Within r²SCAN+D3(BJ), the B_N defect in AgNCO [P21/m, No. 11] (1 in 12) is found to have a lattice constant a of 3.305 Å, a lattice constant b of 6.153 Å, a lattice constant c of 5.670 Å, a mean distance from the doped site to its nearest neighbour of 1.462 Å and a change in volume per atom of 1.385 %.
The In_Si defect in Nb4ZnSi [P4/mcc, No. 124] (1 in 4) was studied in PBEsol, where its substitution energy equals 3.25 eV.
The (110) surface plane of Fe2Al [I4/mmm, No. 139] (10.1 Å film) was studied in LDA, where its net moment equals 1.38 μB/atom.
The Mg_Li defect (10-fold site) in Li4OBr2 [I4/mmm, No. 139] (1 in 36) was studied in r2SCAN, where its net spin moment of the cell equals 1 μB and its largest spin moment on one atom equals 0.074 μB.
Within PBEsol, Rb4NiO4 [C2/m] is found to have a lattice constant a of 9.367 Å, a lattice constant b of 6.349 Å and a lattice constant c of 6.155 Å.
Within r2SCAN, LiCu3 [Pm-3m] is found to have a density of states within about 0.4 eV of the Fermi level of 0.285 states/eV per atom.
Within HSE06, a nanosheet of Pb2Bi2S5 [P-3m1, No. 164] (2 layers) is found to have a computed smallest direct gap of 1.334 eV.
Within PBEsol, Sc3ZrO [Cm, No. 8] is found to have an energy of formation of -1.22 eV/atom.
The As_N defect (3-fold site) in FeN4 [P-1, No. 2] (1 in 28) was studied in r2SCAN, where its lattice constant a equals 2.959 Å, its lattice constant b equals 3.819 Å, its lattice constant c equals 3.837 Å, its mean distance from the doped site to its 2 nearest neighbours equals 1.765 Å and its change in volume per atom equals 4.931 %.
RbScHgBr6 [P312, No. 149] was studied in r²SCAN+D3(BJ) (remark: doubtful), where its hole mass (harmonic mean over directions) equals 3.168 m_e.
The neutral v_Sn defect (4-fold site) in Sr2Cu4GaSn3 [P-4m2, No. 115] (30-atom cell, from the pure elements) was studied in HSE06 (remark: doubtful: it includes the strain energy of another functional's geometry), where its defect formation energy equals 1.44 eV.
Hf6Zn5CoN2 [R-3m, No. 166] (far pair) was studied in LDA, where its density of states within about 0.4 eV of the Fermi level equals 0.563 states/eV per atom.
Within HSE06, Ti3Rh2Pd [P4/mmm, No. 123] (remark: doubtful: it includes the strain energy of another functional's geometry) is found to have an energy of formation of -0.78 eV/atom.
Within optPBE-vdW, Cl substituting for F in PdNF [P-1] (1 in 12) is found to have a density of states within about 0.4 eV of the Fermi level of 0.304 states/eV per atom.
The (101) surface plane of La3Cu2 [I4/mmm, No. 139] (7.1 Å film) was studied in PBEsol, where its surface energy equals 1.11 J/m2.
Within r2SCAN, the neutral v_S defect (site 4 of 4) in Sc5S7 [C2/m, No. 12] (36-atom cell, Sc-rich) is found to have a defect formation energy of 0.38 eV.
The (110) surface plane of RuNbO4 [I41md, No. 109] (9.6 Å film) was studied in SevenNet-l3i5 (machine-learned potential), where its surface energy equals 1.05 J/m2.
RhCo2 [Fd-3m, No. 227] was studied in HSE06, where its density of states within about 0.4 eV of the Fermi level equals 0.404 states/eV per atom, its spin polarisation near the Fermi level equals -48.17 % and its largest spin moment on one atom equals 2.217 μB.
Within r2SCAN, Cd substituting for Ag in AgInSn2 [P4/mmm] (1 in 9) is found to have a mean distance from the doped site to its 12 nearest neighbours of 3.197 Å.
Within LDA (VWN), LaAlGe2 [P-3m1, No. 164] is found to have a computed band gap of 0.00 eV.
Within r2SCAN, the Cr_Sn defect in L12 Ni3Sn [Pm-3m, No. 221] (1 in 8) is found to have a lattice constant a of 3.670 Å, a mean distance from the doped site to its 12 nearest neighbours of 2.536 Å and a change in volume per atom of -1.499 %.
K2MgSnTe4 [I-42m, No. 121] was studied in SevenNet-l3i5 (machine-learned potential), where its elastic constant C44 equals 4.70 GPa, its Poisson's ratio (Hill average) equals 0.322, its longitudinal speed of sound in a polycrystal equals 2.488 km/s, its transverse speed of sound in a polycrystal equals 1.275 km/s and its elastic Debye temperature equals 129.3 K.
A neutral N vacancy (site 4 of 4) in InAl2N3 [R3] (24-atom cell) was studied in BLYP (remark: doubtful), where its net spin moment of the cell equals 0.119 μB and its largest spin moment on one atom equals 0.009 μB.
The (100) surface plane of Ti4NbN4 [I4/m, No. 87] (10.0 Å film) was studied in r2SCAN, where its work function equals 2.83 eV.
Nb6RuAu [Pm-3, No. 200] was studied in HISS, where its density of states within about 0.4 eV of the Fermi level equals 0.583 states/eV per atom.
Within HSE06, In2GaP3 [C2/m, No. 12] is found to have a computed band gap of 0.00 eV.
Within SOGGA, the Na_Ca defect (site 3 of 3) in breyite (CaSiO3) [P-1, No. 2] (1 in 6) is found to have a substitution energy of 5.04 eV.
Within HSE06, Pb8Se3Te5 [Pmm2] is found to have a lattice constant a of 4.518 Å, a lattice constant b of 9.036 Å and a lattice constant c of 12.94 Å.
Within r2SCAN, Cu4Hg2Si2S4Te3Se [P1] is found to have an energy of formation of -0.32 eV/atom.
Within HSE06, the (100) surface plane of Zr5Cu2Al [I4/mmm, No. 139] (4.3 Å film) is found to have a density of states within about 0.2 eV of the Fermi level of 0.882 states/eV per atom.
The (110) surface of Ru3GeSi2 [P4/mmm] (8.3 Å film) was studied in LDA, where its work function equals 5.15 eV.
TaMoTe4 [Pmn21, No. 31] was studied in MS-PBEl (remark: doubtful: it includes the strain energy of another functional's geometry), where its energy of formation equals -0.31 eV/atom.